DFT results

Calculations on Ca1 I1 P1 Sr1 (space group Pmm2, orthorhombic) with LDA yield a cell volume per atom of 39.4 Å^3/atom. Calculations on Mo1 S2 Se2 Ta1 (space group P-6m2, hexagonal) (+3% strain applied along the [1-100] axis) with LDA yield an electronic DOS in a window of about ±0.2 eV centered on the Fermi energy of 0.454 states/eV per atom. With PBE, we obtain for WO2 (space group P42/mnm) (on the lattice of GeO2) an average distance from each atom to its closest neighbor of 1.865 Å and a mean distance between the tungsten site and the 6 closest atoms of 1.925 Å. With PET-OMat-S (machine-learned potential), we obtain for Mg2 O5 Sn3 (space group I-4m2, tetragonal) (under 12 GPa pressure) a cell volume per atom of 14.4 Å^3/atom. Calculations on PbSi3CGe3 (space group Pmm2) with SCAN (remark: doubtful: it includes the strain energy of another functional's geometry) yield a formation energy of 0.29 eV atom⁻¹. With PBE, we obtain for Ir1 Ni2 Si6 (space group P-3m1, trigonal) a mass density of 6.199 g/cm³, an average distance from each atom to its closest neighbor of 2.370 Å, a cell parameter a of 3.915 Å, a unit-cell edge length c of 9.650 Å and a mean distance between the iridium site and the 8 closest atoms of 2.449 Å. With MACE-MPA-0 (machine-learned potential), we obtain for sodium manganese trifluoride (space group Pm-3m, cubic) a θ<sub>D</sub> from elastic constants of 397.4 K. With PBE, we obtain for Ba1 Cu1 Ga1 H6 (space group F-43m, cubic) a formation energy of -0.04 eV atom⁻¹. With SevenNet-l3i5 (machine-learned potential), we obtain for In3AlN4 (space group Pm) a bulk elastic modulus of 142 GPa. Calculations on LaMn5As3 (space group Cmcm) with PBE yield a cell volume per atom of 15.8 Å^3/atom. With PET-OMat-S (machine-learned potential), we obtain for CsBa2PCl2 (space group P-6m2) a frequency of the lowest Γ-point optical mode (negative values denote imaginary frequencies) of 28.26 cm-1. With SevenNet-l3i5 (machine-learned potential), we obtain for O6 Sn2 Ti1 Zr1 (space group P4mm, tetragonal) a cell volume per atom of 14.4 Å^3/atom. With HSEsol, we obtain for O8 Sc1 Ta2 Y1 (space group P2, monoclinic) (under biaxial strain of +0.8% in the (001) plane) a calculated bandgap of 5.72 eV. Calculations on β-Li3N (space group P63/mmc) (+2.25% biaxial strain in the (10-10) plane, other dimensions held) with LDA yield a strain energy per atom of 3.909 meV atom⁻¹ and a mean in-plane stress σ<sub>∥</sub> (positive = tensile) of 3.945 GPa. With MACE-MPA-0 (machine-learned potential), we obtain for Hf2 N4 Nb1 Zr1 (space group Cmmm, orthorhombic) (-2.4% strain applied along the [010] axis) a cell volume per atom of 11.5 Å^3/atom. Calculations on Pb2BiTaS6 (space group C2/m) with PBE yield a calculated bandgap of 0.51 eV.